Calculated properties

DFT-LDA predicts that alpha-tungsten trioxide [No. 130] has a ΔE relative to P-421m of -1.63 meV/atom.